First-principles data

Compound	Space group	Theory	G [GPa]	E-modulus [GPa]
TiTa$_{3}$B$_{4}$	Pmm2	r2SCAN	222	526
YCu$_{4}$Zn$_{2}$	I4/mmm	PBEsol	43	116
Fe$_{6}$CoIn	P4/mmm	r2SCAN	81	208
CdZr(AsO$_{4}$)$_{2}$	C2/m	r2SCAN	37	93
double perovskite Sr$_{2}$ZnUO$_{6}$	-	r2SCAN	46	122
Cu4TeS3	Pmn21	r2SCAN	17	47
Hf$_{5}$Ru$_{3}$	P4/mmm	r2SCAN	88	226
ordered In$_{0.5}$Ga$_{0.5}$As$_{0.5}$P$_{0.5}$	R3m	r2SCAN+rVV10	39	100
Zn4Cr3Mo(P2O7)4	P1	r2SCAN+U	48	127
Ra5Nb4O15	P-3m1	r2SCAN+rVV10	61	158
pyr-iron trifluoride	-	r2SCAN+U	38	95
Ni$_{8}$Ir	I4/mmm	r2SCAN	111	287
Li$_{3}$In	Fm$\bar{3}$m	r2SCAN+rVV10	16	39
orthorhombic lanthanum chromium oxide	-	r2SCAN+rVV10	98	251
Y$_{2}$SiTe	I4$_{1}$/amd	r2SCAN	42	104
Zr15InSi16	Cm	r2SCAN	81	204
CeTeO5	C2/c	r2SCAN	75	195
LuMn$_{6}$Al$_{6}$	Imm2	r2SCAN	80	186
Gd$_{6}$FeSb$_{2}$	P$\bar{6}$2m	r2SCAN	32	81
Cu4GeP8	I41/a	r2SCAN+rVV10	61	151
Mg$_{3}$Fe$_{3}$(AsO$_{4}$)$_{4}$	P2$_{1}$/c	r2SCAN+U	35	89
Ag$_{5}$Cd$_{8}$	I$\bar{4}$3m	r2SCAN	42	106
ordered Mg$_{0.5}$Hg$_{0.25}$Zn$_{0.25}$Se	I$\bar{4}$2m	r2SCAN	19	51
KAs	P2$_{1}$2$_{1}$2$_{1}$	r2SCAN+rVV10	9	25
B2 PdAl	-	PBEsol	57	154
Fe7Ni	Im-3m	r2SCAN	91	235
ZrNbAl6	P4/mmm	r2SCAN	105	245
Zr$_{6}$CN$_{2}$	P$\bar{3}$1m	r2SCAN	78	198
Ti$_{3}$NbC$_{2}$	R$\bar{3}$m	r2SCAN	41	114
rhombohedral perovskite potassium niobium oxide	-	r2SCAN+rVV10	45	123
Ca$_{11}$Sn(O$_{2}$)$_{6}$F$_{12}$	P1	r2SCAN	40	104
Cu$_{3}$FeS$_{4}$	I$\bar{4}$2m	r2SCAN	22	61